Calculated properties

## tetragonal AlCuSi₂As₄ (No. 82)
HSEsol results
volume: 20.7 Å³ per atom

## (SCl3)(ICl4) (Cm)
r2SCAN+D4 results
volume: 30.4 Å³ per atom

## cubic LaCs₃Cl₆ (No. 225)
r2SCAN0 results
volume: 43.7 Å³ per atom

## tetragonal KH₄Cl₅ (No. 88)
r²SCAN results
volume: 24.6 Å³ per atom

## cubic PbBr₃ (No. 221)
r2SCAN+rVV10 results
volume: 44.3 Å³ per atom

## rhombohedral Fe₂Rb₂O₃F₂ (No. 155)
GGA-PBE results
volume: 22.1 Å³ per atom

## orthorhombic Mn₄NaAsSe₃ (No. 25)
r²SCAN results
volume: 27.3 Å³ per atom

## tetragonal NpLaK₂O₆ (No. 87)
r²SCAN results
volume: 16.7 Å³ per atom

## InOCl (P213)
HSEsol results
volume: 15.9 Å³ per atom

## cubic MnI₂ (No. 227)
r2SCAN+U results
volume: 35.3 Å³ per atom

## monoclinic ZrAgCl₇ (No. 12)
r2SCAN+rVV10 results
volume: 25.9 Å³ per atom

## tetragonal MnTeO₄ (No. 82)
r2SCAN+U results
volume: 23.1 Å³ per atom